{"formula": "underdense amorphous InGaZnO4 of density 4.75 g/cm³", "case": "O atom (bonded to 2 Ga and 1 Zn; 3.95 Å from the defect) at an O vacancy (charge 0; the missing O was bonded to 2 In and 1 Zn; nearest metals In at 2.1 Å, In at 2.2 Å, Zn at 2.5 Å, Zn at 2.8 Å and Zn at 3.6 Å)", "xc": "HSE06 on r2SCAN geometries", "remark": "such values missed their lab check; a learned potential made the glass; the sign means little, as η is near 1", "¹⁷O quadrupolar coupling constant C_Q [MHz]": -4.22}